{"compound": "ZrMgS2", "space_group": "P63/mmc", "method": "SOGGA11", "bulk modulus B0 [GPa]": 102}
{"compound": "Ce2GaAl4Si", "space_group": "Amm2", "method": "DFT-HSE06", "E_form [eV/atom]": -0.51}
{"compound": "Au5Ni4", "space_group": "I4/mmm", "system": "lattice fixed to that of Pd4Au5", "method": "DFT-PBEsol", "density of electronic states g(E) within roughly 0.2 eV on either side of the Fermi level [states/eV per atom]": 1.501, "largest on-site spin moment [μB]": 0.372}
{"compound": "BiAlF6", "space_group": "R-3", "method": "DFT (LDA)", "volume [Å³/atom]": 12.8}
{"compound": "NiAs-type TiTe", "space_group": "P63/mmc", "system": "P = 3 GPa", "method": "DFT-r2SCAN", "volume change [%]": -3.192}
{"compound": "Ta2Sr3O3S4", "space_group": "P63", "method": "SevenNet-0 (machine-learned potential)", "E_form [eV/atom]": -2.16}
{"compound": "CF-type Al2CaO4", "system": "ε_biax = +3% in the (001) plane, all other strains zero", "method": "r2SCANh", "computed minimum direct band gap [eV]": 6.516}
{"compound": "GaZr4B", "space_group": "P4/mcc", "system": "P = 10 GPa", "method": "DFT-r2SCAN", "density of electronic states g(E) within roughly 0.4 eV on either side of the Fermi level [states/eV per atom]": 0.888}
{"compound": "NiCu3Ta12", "space_group": "I4/mmm", "method": "DFT-PBEsol", "E_form [eV/atom]": 0.07}
{"compound": "Co2MnGa", "space_group": "P4/mmm", "system": "started as P4/mmm (form 1)", "experiment": "Co2MnGa (L21, Fm-3m): ordered moment 3 μB (for Mn)", "method": "SCAN", "density of electronic states g(E) within roughly 0.2 eV on either side of the Fermi level [states/eV per atom]": 0.735, "average band velocity magnitude at EF [10⁵ m/s]": 2.972, "degree of spin polarisation around EF [%]": 21.84, "largest on-site spin moment [μB]": 3.114}
{"compound": "CaCuO2", "space_group": "Cmmm", "system": "+3% biaxial strain in the (010) plane, other dimensions held", "experiment": "unstrained CaCuO2 (P4/mmm): band gap 1.5 eV", "method": "r2SCAN+D3(BJ)", "computed band gap Eg [eV]": 0.00}
{"compound": "Pd4LaCa3", "space_group": "P4/mmm", "method": "WC", "remark": "doubtful: it includes the strain energy of another functional's geometry", "E_form [eV/atom]": -0.67}